First-principles data

r2SCAN+rVV10 gives SiMeCl3 adsorbed on amorphous HfO2 with 6.7 OH per nm² (coverage 0.84 per nm², intact) (remark: one small patch, and a learned potential made the glass; at best metastable, as a reacted form is lower in r2SCAN+rVV10; a bond of the surface opens) a shortest Cl(adsorbate)-Hf(surface) bond length of 2.76 Å, a shortest Si(adsorbate)-O(surface) bond length of 1.64 Å, a min. d(H···Cl), H-bond with surface O-H as the donor of 2.20 Å, a largest Δd(Si-Cl) on adsorption of 0.303 Å, a largest Δd(Si-C) on adsorption of 0.017 Å and a largest Δd(C-H) on adsorption of -0.003 Å.